| Crystal | Symmetry | Case | Functional | Remark | Result |
|---|---|---|---|---|---|
| GaAs | No. 216 | F interstitial at the Ga-core Lomer dislocation, Burgers vector 1/2⟨110⟩, line along ⟨110⟩, glide plane (001), core structure: 5/7 ring, one defect per 16.0 Å of line | HSE06 on r2SCAN geometries | the same calculation in r2SCAN missed its lab check in Si; includes the potential of a charged line, which depends on the cell; the crystal between the cell's cores is strongly sheared | binding energy to the dislocation (positive if they attract, Fermi level 0.28 eV above the valence band) 2.68 eV; binding energy to the dislocation (positive if they attract, Fermi level 0.69 eV above the valence band) 1.86 eV |
| SiC | No. 216 | substitutional O on the C site at the Si-core 90° Shockley partial, Burgers vector 1/6⟨112⟩, line along ⟨110⟩, glide plane (111), core structure: glide set, with the double-period reconstruction, one defect per 12.3 Å of line | r2SCAN meta-GGA | this method missed its lab check in Si | binding energy to the dislocation (positive if they attract, charge +2) 0.78 eV; binding energy to the dislocation (positive if they attract, charge +1) 1.06 eV; binding energy to the dislocation (positive if they attract, charge 0) 1.52 eV |
| Ta | No. 229 | Cr solute substituting for Ta at the 71° mixed dislocation with Burgers vector 1/2⟨111⟩, b = 1/2⟨111⟩, ξ ∥ ⟨111⟩, (110) glide plane, defect repeated periodically every 8.5 Å along the line | DFT (PBEsol) | the same calculation in r2SCAN missed its lab check | binding energy to the dislocation (positive if they attract) 0.70 eV |
| Si | No. 227 | Be on an interstitial site at the Shockley partial with a 90° angle between Burgers vector and dislocation line, Burgers vector 1/6⟨112⟩, line along ⟨110⟩, glide plane (111), core structure: glide set, with the double-period reconstruction, one defect per 15.4 Å of line | dielectric-dependent r2SCAN hybrid on r2SCAN geometries | the same calculation in r2SCAN missed its lab check | binding energy to the dislocation (positive if they attract, Fermi level at mid-gap, charge 0 at the core and +1 in the bulk) 0.63 eV |
| AlN | No. 186 | Li interstitial at a threading edge dislocation, Burgers vector 1/3⟨11-20⟩, line along [0001], glide plane (1-100), core structure: 4 ring, one defect per 10.0 Å of line | r2SCAN meta-GGA | this method missed its lab check in Si; the clean core has a lower form, which was corrected for; the core shifts or is rebuilt, so it depends on the defects' spacing | binding energy to the dislocation (positive if they attract, Fermi level 0.56 eV above the valence band) 1.57 eV; binding energy to the dislocation (positive if they attract, Fermi level 3.09 eV above the valence band) 2.54 eV |
| GaN | P63mc | interstitial Mg at the threading edge (a-type) dislocation, Burgers vector 1/3⟨11-20⟩, line along [0001], glide plane (1-100), core structure: 8 ring, one defect per 10.4 Å of line | HSE06 on r2SCAN geometries | the same calculation in r2SCAN missed its lab check in Si; the clean core has a lower form, which was corrected for; the core shifts or is rebuilt, so it depends on the defects' spacing | binding energy to the dislocation (positive if they attract, Fermi level 2.84 eV above the valence band) 7.31 eV |
| InP | F-43m | In on P's site at the In core of the 90° Shockley partial, Burgers vector 1/6⟨112⟩, line along ⟨110⟩, glide plane (111), core structure: glide set, with the double-period reconstruction, one defect per 16.7 Å of line | HSE06 on r2SCAN geometries | the same calculation in r2SCAN missed its lab check in Si | binding energy to the dislocation (positive if they attract, charge 0) 1.98 eV; binding energy to the dislocation (positive if they attract, charge +1) 2.06 eV |
| Ge | No. 227 | Ti on an interstitial site at the Shockley partial with a 90° angle between Burgers vector and dislocation line, Burgers vector 1/6⟨112⟩, line along ⟨110⟩, glide plane (111), core structure: glide set, with the double-period reconstruction, one defect per 16.1 Å of line | HSE06 on r2SCAN geometries | the same calculation in r2SCAN missed its lab check in Si; an electronic state is unsure | binding energy to the dislocation (positive if they attract, Fermi level at mid-gap, charge 0 at the core and +1 in the bulk) 0.77 eV |